DFT results

* (SF3)(BF4) (P213), no spin: r2SCAN+rVV10 mass density 1.73 g/cm3, cohesive energy 4.09 eV per atom
* TaTiO$_4$ (P2$_1$/c): r2SCAN meta-GGA computed minimum direct energy gap 0.46 eV